Calculated properties

Q: What does r2SCAN meta-GGA give for monoclinic Sr2ZnO2(SeO4) in Pc?
A: The net moment is 0.0 μB/atom.

Task: estimate the r2SCAN meta-GGA result for hexagonal Pt3Zn5Sn2 in P-6m2.
Answer: net moment 0.0 μB/atom

Q: What does r2SCAN meta-GGA give for trigonal DyYbHf in P312 (remark: 4f moments left out; the magnetic order is undecided)?
A: The net moment is 0.1 μB/atom.

Q: What does r2SCAN meta-GGA give for trigonal Na3Os5Pb2 in P3m1?
A: The net moment is 0.0 μB/atom.

Q: What does r²SCAN+U give for Mg7Mn5V4O16 in P-4m2?
A: The net moment is 0.4 μB/atom.

Q: What does r²SCAN+rVV10 give for orthorhombic Mn3InGaAs4 in Cmmm?
A: The net moment is 0.3 μB/atom.

Q: What does r2SCAN meta-GGA give for trigonal YAg3PdO4 in P3?
A: The net moment is 0.0 μB/atom.

Q: What does r2SCAN meta-GGA give for monoclinic CaMg3Nb5 in P2_1/m?
A: The net moment is 0.0 μB/atom.

Task: estimate the r2SCAN meta-GGA result for tetragonal MgMn4Ir2Pt5 in P4/mmm.
Answer: net moment 0.0 μB/atom

Task: estimate the r²SCAN+rVV10 result for monoclinic ZnSi2Bi2 in P2_1/c.
Answer: net moment 0.0 μB/atom

Q: What does r2SCAN meta-GGA give for monoclinic Cu4HfO4 in P2/c?
A: The net moment is 0.0 μB/atom.

Task: estimate the r²SCAN+U result for tetragonal BaCu2O3 in P4_12_12.
Answer: net moment 0.0 μB/atom

Q: What does r2SCAN meta-GGA give for orthorhombic Ca3Zr4As3 in Cmcm?
A: The net moment is 0.0 μB/atom.

Q: What does r2SCAN meta-GGA give for Sc2MoN4 in Cmcm?
A: The net moment is 0.0 μB/atom.

Q: What does r2SCAN meta-GGA give for Ta3V6MnSi2 in P3m1?
A: The net moment is 0.0 μB/atom.

Q: What does r²SCAN+rVV10 give for Au5BO4 in P2/c?
A: The net moment is 0.0 μB/atom.

Task: estimate the r²SCAN+U result for orthorhombic Ba3Ni2O5 in Immm.
Answer: net moment 0.0 μB/atom

Q: What does r2SCAN meta-GGA give for BaPdSc2O6 in C2/m?
A: The net moment is 0.0 μB/atom.

Task: estimate the r2SCAN meta-GGA result for trigonal Sr3TaO5 in P3 (remark: the magnetic order is undecided).
Answer: net moment 0.0 μB/atom

Q: What does rev-vdW-DF2 give for orthorhombic MoS4 in Cmmm?
A: The net moment is 0.0 μB/atom.

Q: What does r2SCAN meta-GGA give for monoclinic BaCu3Ga5 in P2_1/c?
A: The net moment is 0.0 μB/atom.

Task: estimate the r2SCAN meta-GGA result for orthorhombic Mg3W5Ag2 in Cmme.
Answer: net moment 0.0 μB/atom

Q: What does r2SCAN meta-GGA give for hexagonal Ti2TaB6 in P6/mmm?
A: The net moment is 0.0 μB/atom.

Q: What does r2SCAN meta-GGA give for triclinic Ga2B in P1?
A: The net moment is 0.0 μB/atom.

Q: What does r2SCAN meta-GGA give for SrZrN2 in R-3m?
A: The net moment is 0.0 μB/atom.

Task: estimate the r2SCAN meta-GGA result for cubic SrYO2 in Fd-3m.
Answer: net moment 0.0 μB/atom

Task: estimate the r²SCAN+U result for tetragonal Ca2Cu5CoO8 in P-4m2.
Answer: net moment 0.0 μB/atom

Task: estimate the GGA-PBEsol result for trigonal Ti2TaC2 in P-3m1.
Answer: net moment 0.0 μB/atom

Task: estimate the r²SCAN+U result for LiCuO2 in R-3m.
Answer: net moment 0.0 μB/atom

Q: What does GGA-PBEsol give for orthorhombic CoPd5Si3 in Amm2 (remark: the magnetic order is undecided)?
A: The net moment is 0.1 μB/atom.

Q: What does r²SCAN+U give for orthorhombic BeAlVO4 in Pnma?
A: The net moment is 0.0 μB/atom.

In the lab, FeB (Pnma) shows a saturation moment per atom of 0.56 μB (FeB type, bulk magnetic measurements).
Q: What does r2SCAN meta-GGA give for beta-FeB in Pnma?
A: The net moment is 0.0 μB/atom.